Simulation summary

NO/(2×2)-O/Ru(0001) with a quarter monolayer of hcp-site O (undissociated, 0.99 molecules/nm²) was studied in vdW-DF2, where its shortest bond from adsorbate N to surface Ru equals 1.79 Å.